First-principles data

With r2SCAN-D4/SMD//B3LYP-D4, we obtain for the oxidation of the Ge–Si bond in SiGe (modeled by the cluster GeH(OH)<sub>2</sub>-SiH<sub>3</sub>) by H<sub>2</sub>O<sub>2</sub> combined with HF in aqueous solution (multi-step oxidation pathway, 3 extra explicit waters, 1 mol L⁻¹ pre-associated etchant) (remark: this method missed its lab check) a Gibbs energy of the fourth intermediate relative to the separated reactants (with the bond broken and nothing in its place, 25 °C) of 10.6 kJ/mol, a Gibbs energy of the fifth transition state relative to the separated reactants (Ge-O forms, O-O breaks and 3 H transfers, 25 °C) of 30.2 kJ/mol and a Gibbs energy of the product complex relative to the separated reactants (25 °C) of -441.6 kJ/mol.

Calculations on the aqueous cleavage of the Si-O bond of Si(OH)3-OAl(OH)3⁻ (a cluster model of a silicate of Al) by HF with H3O⁺ (with 3 extra water molecules treated explicitly, 1 mol L⁻¹ preassembled etchant, via an associative pathway) with ωB97M-V/SMD//B3LYP-D4 (remark: this method missed its lab check; includes the metal's uptake of water; the metal may hold too few waters; forms with a further bridge, which can be much lower, were left out) yield a Gibbs energy of the fourth intermediate relative to the separated reactants (adduct, 25 °C) of -26.9 kJ/mol and a Gibbs energy of the product complex relative to the separated reactants (25 °C) of -36.7 kJ/mol.

With ωB97M-V/SMD//B3LYP-D4, we obtain for the aqueous-phase attack of the H<sub>2</sub>PO<sub>4</sub>⁻ ion that cleaves the Si–N bond of Si(NH<sub>2</sub>)F<sub>2</sub>-N(SiH<sub>3</sub>)<sub>2</sub> (a cluster representing silicon nitride) (plus 3 explicit H2O, etchant conc. 1 M, proceeding associatively) (remark: this method missed its lab check) a Gibbs energy of the fourth intermediate relative to the separated reactants (adduct, 25 °C) of -36.5 kJ/mol, a Gibbs energy of the fifth transition state relative to the separated reactants (H transfer, 25 °C) of -18.3 kJ/mol, a Gibbs energy of the fifth intermediate relative to the separated reactants (adduct, 25 °C) of -38.8 kJ/mol, a Gibbs energy of the sixth transition state relative to the separated reactants (Si-N breaks, 25 °C) of -19.2 kJ/mol and a Gibbs energy of the product complex relative to the separated reactants (25 °C) of -59.1 kJ/mol.

Calculations on the aqueous-phase reaction of HF plus H<sub>3</sub>O⁺ with the germanium silicate model cluster GeF<sub>3</sub>–OSi(OH)<sub>3</sub> that breaks the Ge–O bond (with 3 extra water molecules treated explicitly, 1 mol L⁻¹ preassembled etchant, via an associative pathway) with ωB97M-V/SMD//B3LYP-D4 (remark: this method missed its lab check) yield a Gibbs energy of the fourth intermediate relative to the separated reactants (adduct, 25 °C) of -13.9 kJ/mol, a Gibbs energy of the fifth transition state relative to the separated reactants (Ge-O breaks, 25 °C) of 6.5 kJ/mol and a Gibbs energy of the product complex relative to the separated reactants (25 °C) of -6.6 kJ/mol.

With LC-ωPBE-D3(BJ)/SMD//B3LYP-D4, we obtain for the aqueous cleavage of the Si-H bond of SiF3-H by HF2⁻ with NH4⁺ (3 further explicit waters, etchant at 1 mol/L, its parts already together, associative path) (remark: this method missed its lab check) a Gibbs energy of the fourth intermediate relative to the separated reactants (adduct, 25 °C) of -6.2 kJ/mol, a Gibbs energy of the fifth transition state relative to the separated reactants (Si-H breaks and H transfer, 25 °C) of 7.7 kJ/mol and a Gibbs energy of the product complex relative to the separated reactants (25 °C) of -116.8 kJ/mol.

Calculations on the aqueous cleavage of the Ge-O bond of Ge(OH)F2-OSiH3 (a cluster model of SiGe's oxide) by F⁻ (3 further explicit waters, etchant at 1 mol/L, associative path) with r2SCAN-D4/SMD//B3LYP-D4 (remark: this method missed its lab check) yield a Gibbs energy of the fourth intermediate relative to the separated reactants (adduct, 25 °C) of -34.2 kJ/mol, a Gibbs energy of the fifth transition state relative to the separated reactants (Ge-O breaks, 25 °C) of -22.3 kJ/mol and a Gibbs energy of the product complex relative to the separated reactants (25 °C) of -40.3 kJ/mol.